Within r2SCAN+rVV10, the band of the antisymmetric La-O stretch of OH bonded to La (one mode per cell) at the reacting site before the step La-O-H* + Hf(NMe2)4 → La-O-Hf(NMe2)3* + HNMe2 (earlier: LaCp3 binds at O-H and loses Cp as CpH, then H2O replaces the grafted group's Cp with OH, releasing CpH (twice)) on α-cristobalite SiO2(101) with 4.9 single silanols per nm² (1.6 nm² cell) (remark: other bonds also changed, which the equation doesn't show) is found to have a mean length of the stretching bonds of 2.226 Å and a Cartesian force constant between the bond's two atoms (along the bond) of 9.8 eV/Å².
Within harmonic transition-state theory on rev-vdW-DF2, the reaction SiH3CH3* → CH3* + SiH3* on Si-terminated tetragonal MoSi2(112) precovered with 6.5 Br per nm² (1.24 nm² cell) (remark: this method missed its lab check on clean surfaces' barriers; the layer has a lower arrangement that the search missed; the surface itself rearranges; the layer rearranges into a higher form than its reference, and a lower one may exist) is found to have a log10 of the reaction probability per collision from the gas (300 °C, if the layer doesn't block it) of -23.1.